DFT results

Li2MgPb(0001) surface (space group P63/mmc, #194), 4.3 Å thick film
functional: r²SCAN+D3(BJ)
electron affinity: 2.24 eV

LiAgCl2(11-20) surface (space group R-3m, #166), 5.6 Å thick film
functional: DFT-PBE
electron affinity: 3.04 eV